When Hg3S2Te in #9 (Cc order) is calculated with AM05 (remark: doubtful: it includes the strain energy of another functional's geometry), the formation enthalpy is -0.30 eV/atom.

When KYSiSe2S2 in #4 is calculated with r2SCAN, the formation enthalpy is -1.55 eV/atom.

We ran PBEsol on Mn2FeInN in P4/mmm (remark: doubtful) and found that its formation enthalpy is -0.22 eV/atom.

When MgTlO6I in #149 is calculated with r2SCAN (remark: doubtful: two programs disagree under PBEsol), the formation enthalpy is -1.17 eV/atom.

When Co3PtN in #115 is calculated with mBEEF (remark: not the ground state; doubtful: it includes the strain energy of another functional's geometry), the formation enthalpy is 0.06 eV/atom.

We ran HSE06 on ZnSnF6 in R-3 (remark: doubtful: it includes the strain energy of another functional's geometry) and found that its formation enthalpy is -2.56 eV/atom.

When RuPt2NiAl4 in Cmmm is calculated with SevenNet-l3i5 (machine-learned potential), the formation enthalpy is -0.88 eV/atom.

When Ba2IrCuAl4 in #38 is calculated with PBEsol, the formation enthalpy is -0.43 eV/atom.

We ran LDA on scandium orthoarsenate in #14 (remark: doubtful: it includes the strain energy of another functional's geometry) and found that its formation enthalpy is -2.51 eV/atom.

When Pb6GeSi5 in #156 is calculated with SOGGA, the formation enthalpy is 0.43 eV/atom.

When BaZnSb2 in #129 is calculated with PET-OMAD-S (machine-learned potential), the formation enthalpy is -0.61 eV/atom.

When Ag8Ge in #139 is calculated with r2SCAN, the formation enthalpy is 0.06 eV/atom.

We ran r2SCAN on Sr3Sc2O6 in #139 and found that its formation enthalpy is -3.40 eV/atom.

When Pt8Zr in #139 is calculated with BLYP, the formation enthalpy is -0.52 eV/atom.

We ran MS2 on Ba2SrIn3Sn3H3 in #146 (remark: doubtful: it includes the strain energy of another functional's geometry) and found that its formation enthalpy is -0.50 eV/atom.

We ran rVV10 on In5AlP4As2 in #156 and found that its formation enthalpy is -0.26 eV/atom.

We ran WC on Ti2Ni6B in #225 and found that its formation enthalpy is -0.38 eV/atom.

We ran LDA on SrLiZnAs2 in #119 (remark: doubtful: it includes the strain energy of another functional's geometry) and found that its formation enthalpy is -0.78 eV/atom.

We ran optB88-vdW on ReTi2S2Se4 in #156 (remark: doubtful: it includes the strain energy of another functional's geometry) and found that its formation enthalpy is -0.90 eV/atom.

When YBiS in #129 is calculated with PET-OMAD-S (machine-learned potential), the formation enthalpy is -1.31 eV/atom.

When Ba2In2P2O in I4/mmm is calculated with SCAN (remark: doubtful: it includes the strain energy of another functional's geometry), the formation enthalpy is -0.97 eV/atom.

We ran r2SCAN+rVV10 on Mo3Pt5 in #123 and found that its formation enthalpy is -0.34 eV/atom.

We ran AM05 on AuPd2NiSn2 in P3m1 and found that its formation enthalpy is -0.35 eV/atom.

We ran OFR2 on Pt2NiZn in #139 (spins ferromagnetic) (remark: doubtful: it includes the strain energy of another functional's geometry) and found that its formation enthalpy is -0.32 eV/atom.